* Mg<sub>6</sub>Si<sub>2</sub>NF [Fm-3m, no. 225], +0.8% biaxial strain in the (111) plane: DFT (LDA) volume 15.2 Å³/atom